Calculated properties

compound; symmetry; system; functional; calculated band gap [eV]
cobalt iodide CoI3; C2/m; ε = +1.6% along [010], all other strain components zero; SCAN0; 2.6